Calculated properties

(110) Ga₃As₂Sb surface [Cmc2₁], 8.1 Å film; DFT-LDA (remark: doubtful: it includes the strain energy of another functional's geometry); surface energy: 0.62 J/m2
(010) ordered Mg₀.₄Cd₀.₆Se₀.₄Te₀.₆ surface [Imm2], 8.9 Å film; HSE; surface energy: 0.30 J/m2
(100) Ni₅Pt₄ surface [I4/mmm], 11.7 Å film; r²SCAN; surface energy: 2.22 J/m2
(110) Al₃FeMn₂ surface [P4/mmm], 8.0 Å film; vdW-DF (remark: doubtful: it includes the strain energy of another functional's geometry); surface energy: 1.79 J/m2
Hf2NiAg3 [P4mm], (110) surface, 9.7 Å film; AM05 (remark: doubtful: it includes the strain energy of another functional's geometry); surface energy: 1.70 J/m2
CaMgCu [P-62m], (10-10) surface, 19.5 Å film; SevenNet-l3i5 (machine-learned potential); surface energy: 0.52 J/m2
Ta2W [P-3m1], (10-10) surface, 7.9 Å film; HISS (remark: doubtful: it includes the strain energy of another functional's geometry); surface energy: 3.64 J/m2
(11-20) Pb₃Se₂Te surface [P-3m1], 8.8 Å film; r2SCAN+rVV10 (remark: doubtful: it includes the strain energy of another functional's geometry); surface energy: 0.44 J/m2